DFT results

According to BLYP, TiNb4VN6 (No. 25) (at 12 GPa) has a D(E) averaged from about 0.4 eV below to about 0.4 eV above EF of 0.526 states/eV per atom.

At the optB88-vdW level, Sn3C2Ge (No. 186) (-2.25% biaxial strain in the (0001) plane) shows a D(E) averaged from about 0.4 eV below to about 0.4 eV above EF of 0.241 states/eV per atom.